First-principles data

* IrCo in R$\bar{3}$m: MACE-MPA-0 (machine-learned potential) atomic volume 13.0 Å³ per atom
* Hf$_{2}$GeSiO$_{8}$ in I$\bar{4}$, N$_{\mathrm{O}}$ defect (next to 1 Ge), 12.5% N doping: GGA-PBE a-axis lattice constant 4.849 Å, c-axis lattice parameter 10.61 Å, mean shortest interatomic distance from the doping site 1.835 Å, change in average atomic volume 1.695 %